We ran DD-RSH-CAM on Se vacancy in MgZnTeSe (R3m) and found that its charge-state transition level (+2/0) referenced to the VBM is 1.17 eV, its charge-state transition level (+2/0) under the CBM is 1.95 eV, its charge-state transition level (0/-1) referenced to the VBM is 2.62 eV, its charge-state transition level (0/-1) under the CBM is 0.49 eV, its charge-state transition level (-1/-2) referenced to the VBM is 2.97 eV and its charge-state transition level (-1/-2) under the CBM is 0.15 eV. We ran r2SCAN+rVV10 with HSE06 band edges on F on O's site in antiperovskite Sr3SnO (Pm-3m) and found that its charge-state transition level (+1/0) referenced to the VBM is 0.16 eV and its charge-state transition level (+1/0) under the CBM is 0.00 eV. When O_As in tetragonal MgGeAs2 (I-42d) is calculated with r2SCAN with HSE06 band edges, the charge-state transition level (+1/0) referenced to the VBM is 0.02 eV, the charge-state transition level (+1/0) under the CBM is 1.49 eV, the charge-state transition level (0/-1) referenced to the VBM is 0.71 eV and the charge-state transition level (0/-1) under the CBM is 0.80 eV. When the Si_Hf–Ti_Hf center in baddeleyite-type HfO2 is calculated with r²SCAN (remark: some electrons of Si_Hf–Ti_Hf(-3) may be the host's own; Si_Hf–Ti_Hf(-4) may not be converged), the charge-state transition level (-3/-4) referenced to the VBM is 4.83 eV. When interstitial H in Hg2ZnTe3 (Cc) is calculated with DD-RSH-CAM, the charge-state transition level (+1/0) referenced to the VBM is 0.89 eV and the charge-state transition level (+1/0) under the CBM is 0.00 eV. When Pb on Zr's site in Pb3ZrTi2O9 (Pmm2) is calculated with HSE06, the charge-state transition level (0/-2) referenced to the VBM is 1.98 eV and the charge-state transition level (0/-2) under the CBM is 1.41 eV. When Sc on Sr's site in SrSc2(SeO3)4 (P-1) is calculated with HSE06, the charge-state transition level (+1/-1) referenced to the VBM is 3.26 eV and the charge-state transition level (+1/-1) under the CBM is 2.37 eV. We ran HSE06 on Bi_i in orthorhombic ScBiO4 (Cmmm) (remark: further charges may be stable) and found that its charge-state transition level (+1/0) referenced to the VBM is 1.74 eV and its charge-state transition level (+1/0) under the CBM is 0.01 eV. When Sb_Ge in zinc-blende Ge0.5Si0.5 (F-43m) is calculated with DD-RSH-CAM (remark: further charges may be stable), the charge-state transition level (+1/0) referenced to the VBM is 0.98 eV and the charge-state transition level (+1/0) under the CBM is 0.02 eV. When N_O in tetragonal Sc2TeO6 (P42/mnm) (crystallographic position 8j, x/a = 0.31, y/b = 0.31, z/c = 0.35) is calculated with r2SCAN with HSE06 band edges, the charge-state transition level (+1/0) referenced to the VBM is 0.81 eV, the charge-state transition level (+1/0) under the CBM is 3.54 eV, the charge-state transition level (0/-1) referenced to the VBM is 2.16 eV and the charge-state transition level (0/-1) under the CBM is 2.19 eV. We ran HSE06 on v_F in double perovskite ScNaCs2F6 and found that its charge-state transition level (+1/0) referenced to the VBM is 6.94 eV, its charge-state transition level (+1/0) under the CBM is 2.50 eV, its charge-state transition level (0/-1) referenced to the VBM is 8.72 eV and its charge-state transition level (0/-1) under the CBM is 0.72 eV. We ran HSE06 on v_H in monoclinic Na2Ca3B5O18S2H2Cl (C2/c) and found that its charge-state transition level (+1/0) referenced to the VBM is 2.38 eV, its charge-state transition level (+1/0) under the CBM is 5.13 eV, its charge-state transition level (0/-1) referenced to the VBM is 2.58 eV and its charge-state transition level (0/-1) under the CBM is 4.93 eV. We ran r2SCAN with HSE06 band edges on Pb on Zn's site in ZnInGaO4 (R3m) (remark: further charges may be stable) and found that its charge-state transition level (+2/+1) referenced to the VBM is 1.90 eV, its charge-state transition level (+2/+1) under the CBM is 1.11 eV, its charge-state transition level (+1/0) referenced to the VBM is 2.20 eV and its charge-state transition level (+1/0) under the CBM is 0.81 eV. When Al_Zn in monoclinic Zn3TeSe2 (Cc) (4a position with (x, y, z) = (0, 0.08, 0)) is calculated with r2SCAN+rVV10 with HSE06 band edges, the charge-state transition level (+1/0) referenced to the VBM is 2.25 eV and the charge-state transition level (+1/0) under the CBM is 0.02 eV. When O vacancy in LaAgOS (P4/nmm) is calculated with HSE06 (remark: further charges may be stable; The perfect crystal gains by a distortion that a defect or a carrier set off in another calculation, so it is probably unstable at 0 K, and these numbers are for the undistorted form), the charge-state transition level (+2/+1) referenced to the VBM is 1.74 eV and the charge-state transition level (+2/+1) under the CBM is 0.63 eV. We ran HSE06 on N_Ge in monoclinic AlSr2GeP (P21/m) (remark: further charges may be stable) and found that its charge-state transition level (+1/-1) referenced to the VBM is 0.59 eV and its charge-state transition level (+1/-1) under the CBM is 0.10 eV.